DFT results

Cs2KInCl4 (space group Cm) by SevenNet-0 (machine-learned potential) (remark: without LO-TO splitting) → top optical phonon 141 cm⁻¹
tetragonal Ag5Cu4 intermetallic (space group I4/mmm, no. 139) by PET-OMat-S (machine-learned potential) (remark: without LO-TO splitting) → top optical phonon 222 cm⁻¹
orthorhombic C4H11NO2Te (space group Pmn2_1, no. 31) by rVV10 (remark: without LO-TO splitting) → top optical phonon 3187 cm⁻¹
V3Mo2 (space group R-3m) by DFT (PBEsol) (remark: without LO-TO splitting) → top optical phonon 278 cm⁻¹
cubic beryllium copper telluride (BeCu3Te4) (space group P-43m, no. 215) by SevenNet-0 (machine-learned potential) (remark: without LO-TO splitting) → top optical phonon 349 cm⁻¹
monoclinic Ti3Rh6Fe2Ir intermetallic (space group C2/m, no. 12) by PET-OMat-S (machine-learned potential) (remark: without LO-TO splitting) → top optical phonon 251 cm⁻¹
monoclinic C6H4Br2O2Se (space group Pc, no. 7), pressure: 1 GPa by r2SCAN+D3(BJ) (remark: without LO-TO splitting) → top optical phonon 3156 cm⁻¹
ZnMnGe (space group P4/nmm), on the lattice of MgMnGe by PET-OMat-S (machine-learned potential) (remark: without LO-TO splitting) → top optical phonon 232 cm⁻¹
hexagonal titanium molybdenum nitride (TiMoN2) (space group P6_3/mmc, no. 194) by PET-OMat-S (machine-learned potential) (remark: without LO-TO splitting) → top optical phonon 562 cm⁻¹
monoclinic Ga2Si2S5O (space group Cm, no. 8) by DFT (PBEsol) (remark: without LO-TO splitting) → top optical phonon 782 cm⁻¹
orthorhombic ordered Ga0.625Al0.375Bi (space group Amm2, no. 38) by PET-OMAD-S (machine-learned potential) (remark: without LO-TO splitting) → top optical phonon 284 cm⁻¹
Nd2FeCrO6 (space group P4/mmm) by PET-OMat-S (machine-learned potential) (remark: without LO-TO splitting) → top optical phonon 688 cm⁻¹
Sn2HfS6, sheet by DFT (r2SCAN) (remark: without LO-TO splitting) → top optical phonon 349 cm⁻¹
FePt6Cu (space group P4/mmm) by DFT (LDA) (remark: without LO-TO splitting) → top optical phonon 215 cm⁻¹
orthorhombic TiGa2 intermetallic (space group Cmmm, no. 65) by SevenNet-0 (machine-learned potential) (remark: without LO-TO splitting) → top optical phonon 229 cm⁻¹
monoclinic Cu8Al3 intermetallic (space group C2/m, no. 12) by SevenNet-0 (machine-learned potential) (remark: without LO-TO splitting) → top optical phonon 309 cm⁻¹
tetragonal tungsten arsenide (WAs) (space group I4_1md, no. 109), in the TaAs lattice by DFT (r2SCAN) (remark: without LO-TO splitting) → top optical phonon 259 cm⁻¹
NiAgCo3 (space group Cm) by MACE-MPA-0 (machine-learned potential) (remark: without LO-TO splitting) → top optical phonon 227 cm⁻¹
tetragonal AuSnBi intermetallic (space group I4mm, no. 107) by rVV10 (remark: without LO-TO splitting) → top optical phonon 92 cm⁻¹
rhombohedral Mg4PdPt2 intermetallic (space group R-3m, no. 166) by MACE-MPA-0 (machine-learned potential) (remark: without LO-TO splitting) → top optical phonon 278 cm⁻¹
monoclinic C18H10Br2N2O4 (space group P2_1/c, no. 14), pressure: 1 GPa by PET-MAD-S 1.6+D3(BJ) (machine-learned potential) (remark: doubtful: the cell's symmetry or starting geometry may have kept it from a lower structure; without LO-TO splitting) → top optical phonon 3212 cm⁻¹
hexagonal Pd5AuSn3 intermetallic (space group P6_3/mcm, no. 193) by hybrid DFT (HSE06) (remark: without LO-TO splitting) → top optical phonon 214 cm⁻¹
trigonal Al2BN2As (space group P3m1, no. 156) by MACE-MPA-0 (machine-learned potential) (remark: without LO-TO splitting) → top optical phonon 1052 cm⁻¹
tetragonal scandium titanium bismuth antimonide (Sc2Ti2BiSb) (space group I4mm, no. 107) by PET-MAD-S 1.6 (machine-learned potential) (remark: without LO-TO splitting) → top optical phonon 235 cm⁻¹
trigonal In8N3As4P (space group P3m1, no. 156) by PET-OMAD-S (machine-learned potential) (remark: without LO-TO splitting) → top optical phonon 498 cm⁻¹
rhombohedral Mg5Zn2Se3Te4 (space group R3m, no. 160) by PET-OMAD-S (machine-learned potential) (remark: without LO-TO splitting) → top optical phonon 297 cm⁻¹
orthorhombic CFC-13 (CClF3) (space group Cmc2_1, no. 36), pressure: 4 GPa by MACE-MPA-0+D3(BJ) (machine-learned potential) (remark: without LO-TO splitting) → top optical phonon 1066 cm⁻¹
cubic Ta7Ru intermetallic (space group Im-3m, no. 229) by HSE12s (remark: without LO-TO splitting) → top optical phonon 184 cm⁻¹
CuAu-ordered GaP0.5As0.5, (001) in-plane biaxial strain of +2% by DFT (PBEsol) (remark: without LO-TO splitting) → top optical phonon 333 cm⁻¹
triclinic C10H24Cu2N4O8 (space group P-1, no. 2), pressure: 8 GPa by CHGNet 0.3.0+D3(BJ) (machine-learned potential) (remark: not the ground state; without LO-TO splitting) → top optical phonon 3093 cm⁻¹
rhombohedral Fe6C3N2 (space group R-3m, no. 166) by MACE-MPA-0 (machine-learned potential) (remark: doubtful: it relaxed to a cell whose proportions differ from the given one's by over 8%; without LO-TO splitting) → top optical phonon 494 cm⁻¹
tetragonal manganese iron cobalt phosphide (Mn2FeCoP4) (space group I-4, no. 82) by SevenNet-0 (machine-learned potential) (remark: doubtful: it relaxed to a cell whose proportions differ from the given one's by over 8%; without LO-TO splitting) → top optical phonon 388 cm⁻¹